r2SCAN+D3(BJ) run on GaAlTeS2 in Cmc21 (remark: doubtful: the cell and its end members may not have kept one structure) finished: energy of mixing from GaAlS3 and GaAlTe3 in the Cmc21 structure = 68.85 meV/atom
rSCAN run on Ga2Al2Te3S3 in Cm, monoclinic (remark: doubtful: it includes the strain energy of another functional's geometry) finished: energy of mixing from GaAlS3 and GaAlTe3 in the Cmc21 structure = 47.74 meV/atom